| formula | space group | system | method | result |
|---|---|---|---|---|
| TiSi2O6 | C222 | N substituting for O (next to 2 Si), with 4.17% nitrogen | HSE06 | calculated energy of the lowest unoccupied state relative to the highest occupied state 2.594 eV; net μ_spin per cell 1 μB; highest spin moment of any atom 0.533 μB |
| SnSi3 | Cmcm | (001) surface plane, hydrogen-terminated film, 8.0 Å thick | GLLB-SC | calculated Eg (direct) 1.867 eV |
| NiPt | R-3m | (11-20) surface plane, thickness t = 4.0 Å | PET-OMat-S (machine-learned potential) | surface energy γ 2.13 J/m^2 |
| Pb3S2Se | Immm | - | MACE-MPA-0 (machine-learned potential) | formation energy -0.55 eV per atom |